Simulation summary

Q: What does r2SCAN+rVV10 give for Cu(001) on SnO2-ended BaSnO3(001) (cubic perovskite structure) (remark: this method failed a lab check: a work of adhesion's change between two substrates)?
A: The interfacial work of separation is 1.67 J/m², the work of adhesion (lesser of the work of separation and twice the metal surface energy) is 1.67 J/m² and the Young–Dupré contact angle is 100 °.

Q: What does r2SCAN+rVV10 with HSE06 band edges give for tetragonal TiAl(110) on cubic LaAlO3(110) (remark: this method failed a lab check: a barrier's change between two metals on one substrate)?
A: The n-type SBH is 0.95 eV and the p-type SBH is 3.92 eV.

Task: estimate the r2SCAN+rVV10 result for a L12 ThRh3(100)/tetragonal GeO2(100) junction.
Answer: shortest interatomic distance across the interface 2.11 angstrom and interface dipole (ID) -2.94 eV

Q: What does r2SCAN+rVV10 with HSE06 band edges give for a Ni(111) coating on SrF2(110)?
A: The n-type SBH is 3.83 eV.

As measured, the interface of SiO2 with SiC (4H) has a valence band offset of 2.9 eV (SiC's edge is the higher, (0001) face, internal photoemission).
Q: What does r2SCAN with dielectric-dependent hybrid r2SCAN band edges give for amorphous SiO2 on 4H-SiC(0001) (remark: a learned potential made the glass; this method missed its lab check)?
A: The hole tunneling barrier is 3.69 eV and the IPE barrier Φ_e is 5.97 eV.

Task: estimate the HSE06 result for Ga in place of Si at the interface of ZrSi2(010) on Si(001) (1.69×10¹⁴ per cm²) (remark: a lone dopant may differ; an idealized interface; the same calculation in r2SCAN failed its lab check).
Answer: electron Schottky barrier height 0.42 eV and p-type SBH 0.73 eV

Task: estimate the r2SCAN with HSE06 band edges result for the largely disordered IrSr/Al2O3 interface (remark: a learned potential made the glass; doubtful).
Answer: p-type SBH 5.17 eV

Q: What does r2SCAN+rVV10 give for Pm-3m CuAu3(100) on Cmc21 BaZnF4(010) (remark: this method failed a lab check: work of separation)?
A: The interfacial work of separation is 0.49 J/m².

Task: estimate the r2SCAN+rVV10 result for a rhombohedral CdCN2(01-12)/tetragonal SnO(001) junction.
Answer: interfacial work of separation 0.35 J/m², shortest interatomic distance across the interface 3.34 angstrom and interface dipole (ID) 0.22 eV

Task: estimate the r2SCAN with HSE06 band edges result for the interface between La3S4 and Cd2SeTe(001) (remark: this method failed its lab check).
Answer: n-type SBH -0.32 eV and p-type SBH 1.41 eV

Q: What does r2SCAN+rVV10 give for I-42m Cu2HgSiTe4(103) on Pnnm InS(101)?
A: The interfacial work of separation is 0.46 J/m², the shortest interatomic distance across the interface is 2.20 angstrom and the interface dipole (ID) is -0.02 eV.

Task: estimate the dielectric-dependent PBE0 result for the B0.5Ti0.5O1.07N0.46–SiGe3 interface (remark: a learned potential made the glass; this method failed its lab check).
Answer: calculated insulator bandgap E_g 4.067 eV

Q: What does r2SCAN+rVV10 give for a trigonal HfTe2(0001)/β-NaN3(01-12) junction (remark: this method failed a lab check: work of separation)?
A: The interfacial work of separation is 0.24 J/m².

Task: estimate the r2SCAN+rVV10 with HSE06 band edges result for a trigonal TiS2(0001)/cubic CsH(111) heterostructure.
Answer: valence-band edge of TiS2 above that of CsH -0.02 eV and conduction-band edge of TiS2 above that of CsH -2.63 eV

Task: estimate the r2SCAN+rVV10 with HSE06 band edges result for a fluorite CaF2(111)/orthorhombic SnS(100) heterostructure.
Answer: valence-band edge of CaF2 above that of SnS -4.95 eV and conduction-band edge of CaF2 above that of SnS 3.31 eV

Q: What does r2SCAN+rVV10 give for a hexagonal WN(10-12)/hexagonal MnAs(10-10) junction?
A: The interfacial work of separation is 3.12 J/m², the shortest interatomic distance across the interface is 2.50 angstrom and the ΔΦ (WN relative to MnAs) is -0.48 eV.